Computed values

According to DFT (LDA), rhombohedral double perovskite Ba2BiTaO6 (applied [1-100]–[0001] shear of +2.4%) (remark: doubtful) has a hole effective mass mh* harmonically averaged over directions of 0.414 m₀. At the DFT (r2SCAN) level, ordered In0.75Al0.25As (P1) shows a cell parameter a of 4.229 Å, a lattice constant b of 7.328 Å, a c lattice constant of 8.140 Å, a D_calc of 5.166 g/cc and a mean nearest-neighbour distance of 2.550 Å. According to MACE-MPA-0 (machine-learned potential), Zn3SeTe2 (C222) has a volume per atom of 24.9 Å^3/atom. At the DFT (r2SCAN) level, Pb5MgSe3S3 (P4/mmm) shows an electron effective mass of 0.30 m₀. According to AM05, YTaGe (P4/nmm) (remark: doubtful: it includes the strain energy of another functional's geometry) has an E_form of -0.63 eV/atom. According to SCAN, AgIn (R-3m) (remark: doubtful: it includes the strain energy of another functional's geometry) has an E_form of 0.02 eV/atom. According to DFT-PBEsol, 6H-ZnS (P63mc) (+1.5% uniaxial strain along [11-20]) has an electron effective mass of 0.17 m₀. In the lab, unstrained ZnS (phase not stated) shows an electron mass of 0.28 m_e (at Γ). According to GFN1-xTB (tight binding), InGa4P2As3 (Imm2) has a volume per atom of 23.6 Å^3/atom.